scalar-relativistic r2SCAN gives an isolated Os⁰–Au⁰ atom pair (lowest-energy electronic state found) an E(next) − E(lowest) for the electron configurations found at R = 1.8 Å of 0.37 eV, an E(next) − E(lowest) for the electron configurations found at R = 2.2 Å of 0.16 eV and an E(next) − E(lowest) for the electron configurations found at R = 2.4 Å of 0.20 eV.

scalar-relativistic r2SCAN predicts that an isolated La⁰–Hg⁰ atom pair (lowest-energy electronic state found) has an E(next) − E(lowest) for the electron configurations found at R = 2 Å of 0.25 eV, an E(next) − E(lowest) for the electron configurations found at R = 2.2 Å of 0.33 eV, an E(next) − E(lowest) for the electron configurations found at R = 2.4 Å of 0.41 eV, an E(next) − E(lowest) for the electron configurations found at R = 2.6 Å of 0.30 eV, an E(next) − E(lowest) for the electron configurations found at R = 2.8 Å of 0.20 eV and an E(next) − E(lowest) for the electron configurations found at R = 3 Å of 0.12 eV.

scalar-relativistic r2SCAN predicts that an isolated Co⁰–In⁰ atom pair (lowest-energy electronic state found) has an E(next) − E(lowest) for the electron configurations found at R = 0.3 Å of 0.99 eV, an E(next) − E(lowest) for the electron configurations found at R = 0.35 Å of 0.30 eV, an E(next) − E(lowest) for the electron configurations found at R = 0.45 Å of 0.45 eV, an E(next) − E(lowest) for the electron configurations found at R = 0.5 Å of 0.39 eV, an E(next) − E(lowest) for the electron configurations found at R = 0.7 Å of 0.52 eV and an E(next) − E(lowest) for the electron configurations found at R = 0.8 Å of 0.61 eV.

scalar-relativistic r2SCAN predicts that an isolated K⁰–Cu⁰ atom pair (lowest-energy electronic state found) has an E(next) − E(lowest) for the electron configurations found at R = 0.35 Å of 0.96 eV, an E(next) − E(lowest) for the electron configurations found at R = 0.4 Å of 0.49 eV and an E(next) − E(lowest) for the electron configurations found at R = 0.6 Å of 0.23 eV.

scalar-relativistic r2SCAN predicts that an isolated Ne⁰–La⁰ atom pair (lowest-energy electronic state found) has an E(next) − E(lowest) for the electron configurations found at R = 2 Å of 0.07 eV, an E(next) − E(lowest) for the electron configurations found at R = 2.2 Å of 0.04 eV, an E(next) − E(lowest) for the electron configurations found at R = 2.4 Å of 0.02 eV, an E(next) − E(lowest) for the electron configurations found at R = 2.8 Å of 0.01 eV and an E(next) − E(lowest) for the electron configurations found at R = 3 Å of 0.02 eV.

scalar-relativistic r2SCAN gives an isolated Cs⁰–Bi⁰ atom pair (lowest-energy electronic state found) an E(next) − E(lowest) for the electron configurations found at R = 2.8 Å of 0.52 eV and an E(next) − E(lowest) for the electron configurations found at R = 3 Å of 0.28 eV.

scalar-relativistic r2SCAN predicts that an isolated I⁰–Ir⁰ atom pair (lowest-energy electronic state found) has an E(next) − E(lowest) for the electron configurations found at R = 0.6 Å of 0.37 eV, an E(next) − E(lowest) for the electron configurations found at R = 0.7 Å of 0.96 eV, an E(next) − E(lowest) for the electron configurations found at R = 1.2 Å of 0.12 eV, an E(next) − E(lowest) for the electron configurations found at R = 1.3 Å of 0.67 eV, an E(next) − E(lowest) for the electron configurations found at R = 1.4 Å of 0.91 eV and an E(next) − E(lowest) for the electron configurations found at R = 1.5 Å of 0.92 eV.

scalar-relativistic r2SCAN predicts that an isolated pair of neutral Rh and Hf atoms (lowest electronic state found) has an E(next) − E(lowest) for the electron configurations found at R = 0.4 Å of 0.35 eV, an E(next) − E(lowest) for the electron configurations found at R = 0.45 Å of 0.24 eV, an E(next) − E(lowest) for the electron configurations found at R = 0.5 Å of 0.23 eV, an E(next) − E(lowest) for the electron configurations found at R = 0.6 Å of 0.60 eV, an E(next) − E(lowest) for the electron configurations found at R = 0.7 Å of 0.50 eV and an E(next) − E(lowest) for the electron configurations found at R = 0.8 Å of 0.30 eV.

scalar-relativistic r2SCAN predicts that an isolated Zn⁰–Pd⁰ atom pair (lowest-energy electronic state found) has an E(next) − E(lowest) for the electron configurations found at R = 0.3 Å of 0.96 eV, an E(next) − E(lowest) for the electron configurations found at R = 0.35 Å of 0.86 eV, an E(next) − E(lowest) for the electron configurations found at R = 0.4 Å of 0.07 eV, an E(next) − E(lowest) for the electron configurations found at R = 0.5 Å of 0.30 eV, an E(next) − E(lowest) for the electron configurations found at R = 0.8 Å of 0.95 eV and an E(next) − E(lowest) for the electron configurations found at R = 0.9 Å of 0.37 eV.

scalar-relativistic r2SCAN gives an isolated Rh⁰–W⁰ atom pair (lowest-energy electronic state found) an E(next) − E(lowest) for the electron configurations found at R = 0.9 Å of 0.11 eV, an E(next) − E(lowest) for the electron configurations found at R = 1 Å of 0.34 eV, an E(next) − E(lowest) for the electron configurations found at R = 1.1 Å of 0.05 eV, an E(next) − E(lowest) for the electron configurations found at R = 1.2 Å of 0.29 eV, an E(next) − E(lowest) for the electron configurations found at R = 1.3 Å of 0.59 eV and an E(next) − E(lowest) for the electron configurations found at R = 1.4 Å of 0.83 eV.

scalar-relativistic r2SCAN predicts that an isolated O⁰–Ni⁰ atom pair (lowest-energy electronic state found) has an E(next) − E(lowest) for the electron configurations found at R = 0.5 Å of 0.78 eV, an E(next) − E(lowest) for the electron configurations found at R = 0.6 Å of 0.28 eV, an E(next) − E(lowest) for the electron configurations found at R = 0.7 Å of 0.05 eV, an E(next) − E(lowest) for the electron configurations found at R = 0.8 Å of 0.07 eV, an E(next) − E(lowest) for the electron configurations found at R = 0.9 Å of 0.14 eV and an E(next) − E(lowest) for the electron configurations found at R = 1 Å of 0.38 eV.

scalar-relativistic r2SCAN gives an isolated pair of neutral O and Ti atoms (lowest electronic state found) an E(next) − E(lowest) for the electron configurations found at R = 0.4 Å of 0.15 eV, an E(next) − E(lowest) for the electron configurations found at R = 0.45 Å of 0.82 eV, an E(next) − E(lowest) for the electron configurations found at R = 0.6 Å of 0.65 eV, an E(next) − E(lowest) for the electron configurations found at R = 0.7 Å of 0.07 eV, an E(next) − E(lowest) for the electron configurations found at R = 0.8 Å of 0.73 eV and an E(next) − E(lowest) for the electron configurations found at R = 1.2 Å of 0.26 eV.

scalar-relativistic r2SCAN predicts that an isolated pair of neutral Fe and Tc atoms (lowest electronic state found) has an E(next) − E(lowest) for the electron configurations found at R = 0.45 Å of 0.33 eV, an E(next) − E(lowest) for the electron configurations found at R = 0.5 Å of 0.25 eV, an E(next) − E(lowest) for the electron configurations found at R = 0.6 Å of 0.14 eV, an E(next) − E(lowest) for the electron configurations found at R = 0.7 Å of 0.02 eV, an E(next) − E(lowest) for the electron configurations found at R = 0.8 Å of 0.18 eV and an E(next) − E(lowest) for the electron configurations found at R = 0.9 Å of 0.15 eV.

scalar-relativistic r2SCAN predicts that an isolated Si⁰–Rb⁰ atom pair (lowest-energy electronic state found) has an E(next) − E(lowest) for the electron configurations found at R = 0.7 Å of 0.31 eV, an E(next) − E(lowest) for the electron configurations found at R = 0.8 Å of 0.20 eV, an E(next) − E(lowest) for the electron configurations found at R = 0.9 Å of 0.60 eV, an E(next) − E(lowest) for the electron configurations found at R = 1 Å of 0.08 eV, an E(next) − E(lowest) for the electron configurations found at R = 1.1 Å of 0.77 eV and an E(next) − E(lowest) for the electron configurations found at R = 2 Å of 0.60 eV.

scalar-relativistic r2SCAN predicts that an isolated He⁰–Ba⁰ atom pair (lowest-energy electronic state found) has an E(next) − E(lowest) for the electron configurations found at R = 3.75 Å of 0.46 eV and an E(next) − E(lowest) for the electron configurations found at R = 4 Å of 0.46 eV.

scalar-relativistic r2SCAN predicts that an isolated Be⁰–Ta⁰ atom pair (lowest-energy electronic state found) has an E(next) − E(lowest) for the electron configurations found at R = 0.15 Å of 0.74 eV, an E(next) − E(lowest) for the electron configurations found at R = 0.2 Å of 0.94 eV, an E(next) − E(lowest) for the electron configurations found at R = 0.25 Å of 0.91 eV, an E(next) − E(lowest) for the electron configurations found at R = 0.3 Å of 0.35 eV, an E(next) − E(lowest) for the electron configurations found at R = 0.35 Å of 0.35 eV and an E(next) − E(lowest) for the electron configurations found at R = 1.1 Å of 0.80 eV.

scalar-relativistic r2SCAN predicts that an isolated B⁰–Na⁰ atom pair (lowest-energy electronic state found) has an E(next) − E(lowest) for the electron configurations found at R = 0.25 Å of 0.95 eV, an E(next) − E(lowest) for the electron configurations found at R = 0.4 Å of 0.98 eV, an E(next) − E(lowest) for the electron configurations found at R = 0.45 Å of 0.81 eV, an E(next) − E(lowest) for the electron configurations found at R = 0.5 Å of 0.60 eV, an E(next) − E(lowest) for the electron configurations found at R = 0.6 Å of 0.04 eV and an E(next) − E(lowest) for the electron configurations found at R = 0.7 Å of 0.61 eV.

scalar-relativistic r2SCAN gives an isolated pair of neutral V and Ir atoms (lowest electronic state found) an E(next) − E(lowest) for the electron configurations found at R = 1 Å of 0.70 eV, an E(next) − E(lowest) for the electron configurations found at R = 1.1 Å of 0.17 eV, an E(next) − E(lowest) for the electron configurations found at R = 1.3 Å of 0.33 eV, an E(next) − E(lowest) for the electron configurations found at R = 1.4 Å of 0.54 eV, an E(next) − E(lowest) for the electron configurations found at R = 1.5 Å of 0.19 eV and an E(next) − E(lowest) for the electron configurations found at R = 1.6 Å of 0.22 eV.

scalar-relativistic r2SCAN predicts that an isolated F⁰–Se⁰ atom pair (lowest-energy electronic state found) has an E(next) − E(lowest) for the electron configurations found at R = 0.2 Å of 0.96 eV, an E(next) − E(lowest) for the electron configurations found at R = 0.25 Å of 0.18 eV, an E(next) − E(lowest) for the electron configurations found at R = 0.3 Å of 0.24 eV, an E(next) − E(lowest) for the electron configurations found at R = 0.35 Å of 0.85 eV and an E(next) − E(lowest) for the electron configurations found at R = 0.4 Å of 0.62 eV.

scalar-relativistic r2SCAN predicts that an isolated Ti⁰–Tl⁰ atom pair (lowest-energy electronic state found) has an E(next) − E(lowest) for the electron configurations found at R = 2.2 Å of 0.53 eV and an E(next) − E(lowest) for the electron configurations found at R = 2.4 Å of 0.37 eV.

scalar-relativistic r2SCAN gives an isolated pair of neutral He and Hf atoms (lowest electronic state found) an E(next) − E(lowest) for the electron configurations found at R = 0.4 Å of 0.35 eV, an E(next) − E(lowest) for the electron configurations found at R = 0.45 Å of 0.09 eV, an E(next) − E(lowest) for the electron configurations found at R = 0.5 Å of 0.49 eV, an E(next) − E(lowest) for the electron configurations found at R = 1 Å of 0.93 eV, an E(next) − E(lowest) for the electron configurations found at R = 1.1 Å of 0.82 eV and an E(next) − E(lowest) for the electron configurations found at R = 1.2 Å of 0.72 eV.

scalar-relativistic r2SCAN gives an isolated Al⁰–Ir⁰ atom pair (lowest-energy electronic state found) an E(next) − E(lowest) for the electron configurations found at R = 1.4 Å of 0.90 eV, an E(next) − E(lowest) for the electron configurations found at R = 1.5 Å of 0.25 eV, an E(next) − E(lowest) for the electron configurations found at R = 1.6 Å of 0.25 eV and an E(next) − E(lowest) for the electron configurations found at R = 1.8 Å of 0.83 eV.

scalar-relativistic r2SCAN gives an isolated pair of neutral C and Rh atoms (lowest electronic state found) an E(next) − E(lowest) for the electron configurations found at R = 0.6 Å of 0.85 eV.

scalar-relativistic r2SCAN gives an isolated pair of neutral Na and Ca atoms (lowest electronic state found) an E(next) − E(lowest) for the electron configurations found at R = 2 Å of 0.48 eV, an E(next) − E(lowest) for the electron configurations found at R = 2.2 Å of 0.33 eV, an E(next) − E(lowest) for the electron configurations found at R = 2.4 Å of 0.10 eV, an E(next) − E(lowest) for the electron configurations found at R = 2.6 Å of 0.12 eV, an E(next) − E(lowest) for the electron configurations found at R = 2.8 Å of 0.31 eV and an E(next) − E(lowest) for the electron configurations found at R = 3 Å of 0.47 eV.

scalar-relativistic r2SCAN gives an isolated N⁰–I⁰ atom pair (lowest-energy electronic state found) an E(next) − E(lowest) for the electron configurations found at R = 0.4 Å of 0.34 eV, an E(next) − E(lowest) for the electron configurations found at R = 0.6 Å of 0.76 eV, an E(next) − E(lowest) for the electron configurations found at R = 0.8 Å of 0.73 eV and an E(next) − E(lowest) for the electron configurations found at R = 0.9 Å of 0.20 eV.

scalar-relativistic r2SCAN gives an isolated Al⁰–Sc⁰ atom pair (lowest-energy electronic state found) an E(next) − E(lowest) for the electron configurations found at R = 1 Å of 0.56 eV, an E(next) − E(lowest) for the electron configurations found at R = 1.1 Å of 0.02 eV, an E(next) − E(lowest) for the electron configurations found at R = 1.2 Å of 0.58 eV, an E(next) − E(lowest) for the electron configurations found at R = 1.3 Å of 0.77 eV, an E(next) − E(lowest) for the electron configurations found at R = 1.4 Å of 0.77 eV and an E(next) − E(lowest) for the electron configurations found at R = 1.5 Å of 0.66 eV.

scalar-relativistic r2SCAN gives an isolated Cl⁰–Mo⁰ atom pair (lowest-energy electronic state found) an E(next) − E(lowest) for the electron configurations found at R = 0.25 Å of 0.37 eV, an E(next) − E(lowest) for the electron configurations found at R = 0.3 Å of 0.69 eV, an E(next) − E(lowest) for the electron configurations found at R = 0.35 Å of 0.97 eV, an E(next) − E(lowest) for the electron configurations found at R = 0.4 Å of 0.07 eV, an E(next) − E(lowest) for the electron configurations found at R = 0.45 Å of 0.09 eV and an E(next) − E(lowest) for the electron configurations found at R = 0.5 Å of 0.55 eV.

scalar-relativistic r2SCAN gives an isolated S⁰–Co⁰ atom pair (lowest-energy electronic state found) an E(next) − E(lowest) for the electron configurations found at R = 1.1 Å of 0.83 eV, an E(next) − E(lowest) for the electron configurations found at R = 1.2 Å of 0.19 eV, an E(next) − E(lowest) for the electron configurations found at R = 1.3 Å of 0.02 eV, an E(next) − E(lowest) for the electron configurations found at R = 1.4 Å of 0.42 eV, an E(next) − E(lowest) for the electron configurations found at R = 1.5 Å of 0.63 eV and an E(next) − E(lowest) for the electron configurations found at R = 1.6 Å of 0.67 eV.

scalar-relativistic r2SCAN gives an isolated N⁰–Sb⁰ atom pair (lowest-energy electronic state found) an E(next) − E(lowest) for the electron configurations found at R = 0.45 Å of 0.02 eV, an E(next) − E(lowest) for the electron configurations found at R = 0.5 Å of 0.74 eV, an E(next) − E(lowest) for the electron configurations found at R = 0.6 Å of 0.01 eV, an E(next) − E(lowest) for the electron configurations found at R = 0.9 Å of 0.62 eV, an E(next) − E(lowest) for the electron configurations found at R = 1 Å of 0.38 eV and an E(next) − E(lowest) for the electron configurations found at R = 1.1 Å of 0.90 eV.

scalar-relativistic r2SCAN predicts that an isolated Na⁰–In⁰ atom pair (lowest-energy electronic state found) has an E(next) − E(lowest) for the electron configurations found at R = 1.3 Å of 0.63 eV, an E(next) − E(lowest) for the electron configurations found at R = 1.4 Å of 0.54 eV, an E(next) − E(lowest) for the electron configurations found at R = 1.5 Å of 0.45 eV, an E(next) − E(lowest) for the electron configurations found at R = 1.6 Å of 0.37 eV, an E(next) − E(lowest) for the electron configurations found at R = 1.8 Å of 0.16 eV and an E(next) − E(lowest) for the electron configurations found at R = 2 Å of 0.08 eV.

scalar-relativistic r2SCAN gives an isolated Co⁰–Rh⁰ atom pair (lowest-energy electronic state found) an E(next) − E(lowest) for the electron configurations found at R = 1.4 Å of 0.76 eV, an E(next) − E(lowest) for the electron configurations found at R = 1.5 Å of 0.32 eV, an E(next) − E(lowest) for the electron configurations found at R = 1.6 Å of 0.20 eV and an E(next) − E(lowest) for the electron configurations found at R = 1.8 Å of 0.69 eV.

scalar-relativistic r2SCAN predicts that an isolated H⁰–Al⁰ atom pair (lowest-energy electronic state found) has an E(next) − E(lowest) for the electron configurations found at R = 0.6 Å of 0.12 eV, an E(next) − E(lowest) for the electron configurations found at R = 0.7 Å of 0.47 eV, an E(next) − E(lowest) for the electron configurations found at R = 0.8 Å of 0.69 eV, an E(next) − E(lowest) for the electron configurations found at R = 0.9 Å of 0.85 eV and an E(next) − E(lowest) for the electron configurations found at R = 1 Å of 0.96 eV.